According to RPBE, interstitial F at the metastable form of the coincidence interface of C54 TiSi2(001) with N-terminated TiN(111) (one solute atom per 1.38 nm², matched at 7:19 surface cells, rotated by 4.2°, TiN strained by -3.1% and -3.6%, with a the shortest axis and c the longest) (remark: not checked against measurements; an idealized interface, with no sites tried inside the TiN; the clean interface may be only metastable) has a segregation energy from an interstitial site in bulk TiSi2 (negative if bound) (most stable site) of -2.98 eV.